Simulation summary

Task: estimate the PBEsol result for the (11-20) surface of MgBi2TiO6 (R-3) (8.5 Å film).
Answer: average nearest-neighbor distance 2.000 Å, separation of the film's two opposite outermost atomic planes 7.604 Å and smallest interatomic separation 1.785 Å

Task: estimate the PBEsol result for a (0001)-oriented surface of hcp Fe (15.4 Å film) (remark: doubtful).
Answer: average nearest-neighbor distance 2.350 Å, separation of the film's two opposite outermost atomic planes 13.33 Å and smallest interatomic separation 2.324 Å

Q: What does PBEsol give for a (100)-oriented surface of BiAs (C2/m) (10.8 Å film)?
A: The average nearest-neighbor distance is 2.704 Å, the separation of the film's two opposite outermost atomic planes is 8.920 Å and the smallest interatomic separation is 2.610 Å.

Q: What does PBEsol give for a (110)-oriented surface of Mo2TaSbN2 (P4mm) (4.4 Å film)?
A: The average nearest-neighbor distance is 2.044 Å, the separation of the film's two opposite outermost atomic planes is 4.717 Å and the smallest interatomic separation is 1.830 Å.

Task: estimate the PBEsol result for a (110)-oriented surface of TiZrN2 (P4/mmm) (11.0 Å film).
Answer: average nearest-neighbor distance 2.143 Å, separation of the film's two opposite outermost atomic planes 8.946 Å and smallest interatomic separation 2.036 Å

Task: estimate the LDA result for a (11-20)-oriented surface of Co2NbScSb2 (R3m) (6.3 Å film).
Answer: average nearest-neighbor distance 2.454 Å, separation of the film's two opposite outermost atomic planes 4.519 Å and smallest interatomic separation 2.332 Å

Q: What does PBEsol give for a (100)-oriented surface of Co2ThSi2 (I4/mmm) (4.0 Å film)?
A: The average nearest-neighbor distance is 2.272 Å, the separation of the film's two opposite outermost atomic planes is 2.650 Å and the smallest interatomic separation is 2.230 Å.

Task: estimate the PBE+D3(BJ) result for a freestanding sheet of MoW2S5Se (Cm) (1 layer).
Answer: average nearest-neighbor distance 2.419 Å, thickness between the outermost atoms 3.325 Å, lattice parameter along the a axis 3.176 Å and length of lattice vector b 16.50 Å

Q: What does PBEsol give for a (001)-oriented surface of NiCoGeSi (P21/m) (11.7 Å film)?
A: The average nearest-neighbor distance is 2.269 Å, the separation of the film's two opposite outermost atomic planes is 10.46 Å and the smallest interatomic separation is 2.236 Å.

Q: What does PBE give for a (11-20)-oriented surface of ZrHfN2 (P-6m2) (7.9 Å film)?
A: The average nearest-neighbor distance is 2.169 Å, the separation of the film's two opposite outermost atomic planes is 6.329 Å and the smallest interatomic separation is 2.073 Å.

Task: estimate the LDA result for the (0001) surface of Hf (P6/mmm) (10.1 Å film).
Answer: average nearest-neighbor distance 2.821 Å, separation of the film's two opposite outermost atomic planes 8.711 Å and smallest interatomic separation 2.806 Å

Task: estimate the PBEsol result for a (010)-oriented surface of GaZr2Sb (Amm2) (5.8 Å film).
Answer: average nearest-neighbor distance 2.752 Å, separation of the film's two opposite outermost atomic planes 4.264 Å and smallest interatomic separation 2.705 Å